Calculated properties

At the rev-vdW-DF2 level, a (11-20)-oriented NbAu2 surface in #191 (11.6 Å film) (remark: doubtful: it includes the strain energy of another functional's geometry) shows a surface energy of 2.13 J/m².

At the HSE level, RuPt5Ag4Cu4 in #1 shows an energy of formation of 0.00 eV per atom.

According to r2SCAN+D3(BJ)-ATM+SOC, Ga2AlN2As in Pm has a density of states within about 0.4 eV of the Fermi level of 0.064 states/eV per atom.

At the DFT-LDA level, the (010) surface of TiNi2CuAl2 in Amm2 (6.3 Å film) (remark: doubtful: it includes the strain energy of another functional's geometry) shows a surface energy of 1.85 J/m².

According to rVV10, CrGaSe3 in #9 has a largest spin moment on one atom of 2.933 μB.

At the SOGGA11 level, S substituting for N in Sc4Ge2N in I4/mmm (1 in 5) shows a density of states within about 0.4 eV of the Fermi level of 0.635 states/eV per atom.

At the r2SCAN+SOC level, Ge_Si in Sc4Ga3Si in #25 (1 in 4) shows a density of states within about 0.4 eV of the Fermi level of 0.667 states/eV per atom.

At the HSE level, As_Te in ordered Mg0.5Hg0.5Te in #122 (1 in 20) shows a substitution energy of 1.85 eV.

At the PBEsol+SOC level, Zr3VS8 in #166 shows a density of states within about 0.4 eV of the Fermi level of 0.342 states/eV per atom, a largest spin moment on one atom of 0.990 μB and a largest orbital moment on one atom, in size of 0.025 μB.

According to AK13, N_O (site 3 of 6) in Ca7CuPt2O12 in #5 (1 in 24) (remark: doubtful: the moment doesn't fit the electron count, so bands are partly filled on this k-mesh) has a net spin moment of the cell of 1.995 μB and a largest spin moment on one atom of 0.648 μB.

At the MACE-MPA-0 (machine-learned potential) level, Ba2BiAs5 in #8 shows a volume of 29.9 Å³ per atom.

According to r2SCAN+rVV10, a (010)-oriented ordered Sn0.2Ge0.8Te surface in #8 (8.4 Å film) has a computed band gap of 0.63 eV.

According to GGA-PBEsol, ZrAuCu in #107 has a bulk modulus of 155 GPa.

At the r²SCAN level, SnSiGe2 in P-3m1 shows a lattice constant a of 4.135 Å, a lattice constant c of 13.54 Å, a density of 4.838 g/cm³, a mean distance to the nearest neighbour of 2.467 Å and a shortest distance between two atoms other than H of 2.336 Å.

According to r2SCAN+D4, neutral V_Ga (next to 3 N and 1 P) in Ga6N2P3As in #156 (48-atom cell, from the pure elements) (remark: doubtful) has a defect formation energy of 3.92 eV.

According to GGA-PBEsol, neutral V_Te (next to 2 Sn and 1 Zr) in ZrSnTe4 in #74 (24-atom cell) has a density of states within about 0.4 eV of the Fermi level of 0.434 states/eV per atom.

At the DFT-LDA level, a (10-11)-oriented NiCu surface in #166 (6.4 Å film) shows a work function of 4.89 eV.

At the HSE level, a (001)-oriented HfTaGe surface in #129 (7.4 Å film) shows a density of states within about 0.2 eV of the Fermi level of 1.105 states/eV per atom.

According to HSE, CaAuMgZnGa in #5 has an elastic Debye temperature of 232.0 K.

At the HSE level, ZrTa2MoC3 in Cm shows a volume of 12.4 Å³ per atom.

According to HSE, a (100)-oriented Na2Fe2OSe2 surface in #139 (8.0 Å film) (remark: doubtful: it includes the strain energy of another functional's geometry) has a surface energy of 0.66 J/m².

At the r²SCAN level, Al_Cd (next to 2 S, 1 Se and 1 Te) in Cd6S4SeTe in #1 (1 in 12) shows a lattice constant a of 4.263 Å, a lattice constant b of 7.349 Å, a lattice constant c of 11.25 Å, a mean distance from the doped site to its 4 nearest neighbours of 2.431 Å and a change in volume per atom of -0.547 %.

According to r2SCAN+rVV10, Si_Bi in ScBi2AlO6 in #14 (1 in 8) (remark: doubtful: it includes the strain energy of another functional's geometry) has a substitution energy of -1.84 eV.

At the DFT-LDA level, Au_Bi in SrBi2O6 in #162 (1 in 6) shows a computed widest gap near the Fermi level of 1.506 eV and a computed gap between filled and empty levels of 1.506 eV. In experiments on undoped SrBi2O6 (P-31m), the optical gap is 2.0 eV (diffuse reflectance).

At the LC-ωPBE level, neutral Tl_i in KScTl2I6 in #146 (30-atom cell) (remark: doubtful) shows a computed widest gap near the Fermi level of 5.505 eV.

At the optPBE-vdW level, a (10-10)-oriented La3Pt2In3 surface in #189 (13.5 Å film) (remark: doubtful: it includes the strain energy of another functional's geometry) shows a surface energy of 1.14 J/m².

According to HLE16, AlNbO4 in #15 (remark: doubtful) has a mean electron mass of 4.69 electron masses.

At the SG4 level, a neutral Zn vacancy (next to 10 Zn) in SrAuZn11 in P-1 (26-atom cell) shows a density of states within about 0.4 eV of the Fermi level of 0.342 states/eV per atom.

According to r²SCAN, a (010)-oriented BaI4 surface in #2 (15.7 Å film) has an ionization potential of 6.09 eV.

According to HSE, the (001) surface of Rh6Zn5B in Immm (12.2 Å film) has a density of states within about 0.2 eV of the Fermi level of 0.348 states/eV per atom.

According to r2SCAN+SOC, Ga_Zn in W2Ir3Zn in #123 (1 in 4) has a density of states within about 0.4 eV of the Fermi level of 0.423 states/eV per atom.

According to r²SCAN, CsK2Li3Se3O12 in Imm2 (remark: doubtful: the cell's symmetry or starting geometry may have kept it from a lower structure) has a mean electron mass of 0.63 electron masses.